Simulation summary

compound  symmetry  case  theory  remark  formation enthalpy [eV/atom]
HgSe₂Te₂Zn₃  R3m, No. 160  -  DFT-LDA  doubtful: it includes the strain energy of another functional's geometry  -0.27
TiSSe  Cm  -  rev-vdW-DF2  -  -1.18
LaH2Cl  R-3m  -  HSE06+D3(BJ)  doubtful: it includes the strain energy of another functional's geometry  -1.42
PbZn4S5  I4/mmm  -  DFT (r2SCAN)  -  -0.54
C₁₄H₄Se₁₂  P1̄, No. 2  -  r2SCAN+rVV10  doubtful: it includes the strain energy of another functional's geometry  0.47
MoP₂V  P3m1, No. 156  -  DFT-LDA  doubtful: it includes the strain energy of another functional's geometry  -0.82
MgMnRhPt  F-43m  -  MACE-MPA-0 (machine-learned potential)  -  -0.52
Ag₄Au₅Bi  P3m1, No. 156  -  DFT (PBEsol)  -  0.15
CrFe₂Rh  I4̄m2, No. 119  -  MACE-MPA-0 (machine-learned potential)  -  0.04
Mn2NiIn3  P4/mmm  -  SOGGA  -  0.09
InO₄Sb  Cmmm, No. 65  -  DFT-LDA  -  -1.67
AlIr₂Sc₂  Immm, No. 71  -  DFT (r2SCAN)  -  -1.04
CuSe₂Sr  Cmcm, No. 63  -  MACE-MPA-0 (machine-learned potential)  -  -1.03
Al₇AsP₂Sb₄  R3m, No. 160  -  DFT-LDA  doubtful: it includes the strain energy of another functional's geometry  -0.27
Ag₂As₂CuFeO₈  P4̄, No. 81  -  DFT-LDA  doubtful: it includes the strain energy of another functional's geometry  -0.91
SSnTe  P6̄m2, No. 187  -  r2SCAN+rVV10  -  -0.06
RhCu6  R-3m  -  DFT-LDA  -  0.05
O₄PtSn  I4₁md, No. 109  -  RPA@r2SCAN  -  -1.21
Mn₈Ta₃TiW₄  Pm3̄m, No. 221  -  BLYP  doubtful: it includes the strain energy of another functional's geometry  -0.06
As₇BiO₁₂  P1, No. 1  -  optPBE-vdW  doubtful: it includes the strain energy of another functional's geometry  -1.29
LaNiPtScZn₄  Amm2, No. 38  -  vdW-DF-C09  doubtful: it includes the strain energy of another functional's geometry  -0.49
As₃Ga₃InP  R3m, No. 160  -  DFT (PBEsol)  -  -0.29
GeRh₂SiSr  I4mm, No. 107  -  DFT (r2SCAN)  -  -0.92
Mg₄S₃Se₃Sn₂  Cm, No. 8  -  DFT-LDA  doubtful: it includes the strain energy of another functional's geometry  -1.05
HHgOF  Pmn21  -  RPA@r2SCAN  -  -1.03
Ag2V2TiSe6  P-31m  -  DFT (PBEsol)  -  -0.60
CoCuTiZn  F4̄3m, No. 216  -  MS2  doubtful: it includes the strain energy of another functional's geometry  -0.28
Fe₂Ni₅Pd₅  Pmm2, No. 25  Pmm2 ordering, 38% unlike pairs  PET-OMat-S (machine-learned potential)  -  -0.04
Co₃PdTe₈  C2/m, No. 12  -  DFT (r2SCAN)  doubtful: it includes the strain energy of another functional's geometry  -0.21
HfZrAl4  F-43m  -  DFT (PBEsol)  -  -0.50
Ba₂F₂IrRhSb₂  P4̄m2, No. 115  -  PET-MAD-S 1.6 (machine-learned potential)  -  -2.02
MoRh₆Ti₈W  I4/mmm, No. 139  -  DFT (r2SCAN)  -  -0.67